Calculated properties

Formula & Space group & Theory & Bulk modulus [GPa] \\
\hline
Tl2PbCdTe4 & I-42m & r2SCAN+rVV10 & 26 \\